Calculations on CrNbZn₄ in No. 216 with TASK yield an average DOS within approximately ±0.2 eV of the Fermi level of 0.328 states/eV per atom, a spin polarisation of the electronic states near the Fermi level of -95.60 % and a largest atomic spin magnetic moment of 3.699 μ_B.
With v2-sregTM, we obtain for RuSnPb in No. 46 an average DOS within approximately ±0.2 eV of the Fermi level of 0.738 states/eV per atom.
Calculations on Si5CSn4 in R3m (+1% biaxial strain in the (11-20) plane) with DFT (LDA) yield an average DOS within approximately ±0.2 eV of the Fermi level of 0.085 states/eV per atom.
With DFT-r2SCAN, we obtain for IrCu₄ in No. 71 an average DOS within approximately ±0.2 eV of the Fermi level of 0.548 states/eV per atom.
Calculations on MnFeCo3Ni3 in P4mm (+3.6% biaxial strain in the (001) plane, other dimensions held) with DFT-PBEsol yield an average DOS within approximately ±0.2 eV of the Fermi level of 1.111 states/eV per atom, a spin polarisation of the electronic states near the Fermi level of -21.66 %, a largest atomic spin magnetic moment of 2.952 μ_B and an average in-plane stress (tensile positive) of 12.93 GPa.
With rVV10, we obtain for ordered Tl₂S₀.₅Se₀.₅ in No. 12 an average DOS within approximately ±0.2 eV of the Fermi level of 0.063 states/eV per atom, a G_VRH of 9.74 GPa, a Hill-averaged Young's modulus of 25.59 GPa, a νH of 0.314, a polycrystalline longitudinal sound velocity of 2.124 km/s and a polycrystalline transverse sound velocity of 1.106 km/s.
With optB88-vdW, we obtain for Hf₅MoIr₄ in No. 123 an average DOS within approximately ±0.2 eV of the Fermi level of 0.616 states/eV per atom.
Calculations on WCu₃ in No. 123 with TPSS yield an average DOS within approximately ±0.2 eV of the Fermi level of 0.537 states/eV per atom and an average band velocity magnitude at EF of 5.082 10⁵ m/s.
With GFN1-xTB (tight binding), we obtain for Ge3C2 in I-4m2 an average DOS within approximately ±0.2 eV of the Fermi level of 0.303 states/eV per atom.
With DFT-r2SCAN, we obtain for Nb5Se4 in I4/m (+1.5% uniaxial strain along [100]) an average DOS within approximately ±0.2 eV of the Fermi level of 0.500 states/eV per atom, an E_strained − E_unstrained of 1.015 meV per atom and a uniaxial normal stress (compression negative) of 1.249 GPa.
With OFR2, we obtain for Fr₂PdF₅ in No. 123 an average DOS within approximately ±0.2 eV of the Fermi level of 0.072 states/eV per atom.
With DFT-r2SCAN, we obtain for As4Te3 in R-3m (-0.8% biaxial strain in the (0001) plane) (remark: doubtful) an average DOS within approximately ±0.2 eV of the Fermi level of 0.106 states/eV per atom.
With DFT-PBEsol, we obtain for LuNb2Al4 in I4/mmm an average DOS within approximately ±0.2 eV of the Fermi level of 0.494 states/eV per atom.
Calculations on a sheet of VPtSe2Te2 (on the lattice of TaPtSe2Te2) with optB86b-vdW yield an average DOS within approximately ±0.2 eV of the Fermi level of 0.525 states/eV per atom, a spin polarisation of the electronic states near the Fermi level of 47.87 % and a largest atomic spin magnetic moment of 0.932 μ_B.
With DFT (LDA), we obtain for Al₃N₂As in No. 119 (+1.5% biaxial strain in the (001) plane, other dimensions held) an average DOS within approximately ±0.2 eV of the Fermi level of 0.067 states/eV per atom.
Calculations on Hf3In2 in R-3m with rSCAN yield an average DOS within approximately ±0.2 eV of the Fermi level of 0.896 states/eV per atom.
With DFT (LDA), we obtain for D03-ordered Fe₃Al (-1% biaxial strain in the (111) plane) an average DOS within approximately ±0.2 eV of the Fermi level of 1.237 states/eV per atom, an average band velocity magnitude at EF of 1.545 10⁵ m/s, a spin polarisation of the electronic states near the Fermi level of 50.32 % and a largest atomic spin magnetic moment of 2.120 μ_B. Measurements on unstrained Fe3Al (ordered bcc, Fm-3m) find an ordered moment of 2.14 μB (for Fe, Fe site with eight Fe neighbours).
Calculations on SbPSe in P4/nmm with rVV10 (remark: doubtful) yield an average DOS within approximately ±0.2 eV of the Fermi level of 0.437 states/eV per atom.
With AM05, we obtain for Ba₂Pd₄AuBi₃ in No. 115 an average DOS within approximately ±0.2 eV of the Fermi level of 0.479 states/eV per atom.
With DFT-PBEsol, we obtain for Ga3AsTe3 in R3m (at 3 GPa) an average DOS within approximately ±0.2 eV of the Fermi level of 0.363 states/eV per atom.
With DFT-r2SCAN, we obtain for ZrTa2C3 in I4/mmm (+1.2% uniaxial strain along [100]) an average DOS within approximately ±0.2 eV of the Fermi level of 0.289 states/eV per atom, an E_strained − E_unstrained of 2.513 meV per atom and a uniaxial normal stress (compression negative) of 5.490 GPa.
With DFT-PBEsol, we obtain for Hf4GaGeB2 in P-6m2 (on the lattice of Hf4GaGeC2) an average DOS within approximately ±0.2 eV of the Fermi level of 0.560 states/eV per atom, a G_VRH of 85.11 GPa, a Hill-averaged Young's modulus of 218.0 GPa, a single-crystal elastic constant C11 of 264.6 GPa, a single-crystal elastic constant C12 of 120.9 GPa and a single-crystal elastic constant C13 of 114.9 GPa.
Calculations on L10 AuCu in No. 123 (+1.6% uniaxial strain along [110], other dimensions held) with vdW-DF3-opt2 yield an average DOS within approximately ±0.2 eV of the Fermi level of 0.306 states/eV per atom, an E_strained − E_unstrained of 1.501 meV per atom and a uniaxial normal stress (compression negative) of 3.012 GPa.
Calculations on Ag₂MoBr₆ in No. 148 with r2SCAN+rVV10 yield an average DOS within approximately ±0.2 eV of the Fermi level of 0.555 states/eV per atom, a spin polarisation of the electronic states near the Fermi level of 96.26 % and a largest atomic spin magnetic moment of 2.076 μ_B.